Formula  Space group  Method  Elastic constant C44 [GPa]  Poisson's ratio (Hill average)  Longitudinal speed of sound in a polycrystal [km/s]  Transverse speed of sound in a polycrystal [km/s]  Elastic Debye temperature [K]
PtNi2Sn4  R-3m, no. 166  SevenNet-l3i5 (machine-learned potential)  31.46  0.374  3.792  1.702  211.6
Mg2Zn5Se2Te5  R3m, no. 160  PET-OMat-S (machine-learned potential)  15.17  0.313  3.711  1.935  209.8
Zr4Mn2Ir4NiPtAl4  I-42m, no. 121  MACE-MPA-0 (machine-learned potential)  86.16  0.388  4.602  1.970  264.1
Ir3PbB  R-3m, no. 166  MACE-MPA-0 (machine-learned potential)  65.68  0.336  4.305  2.142  289.4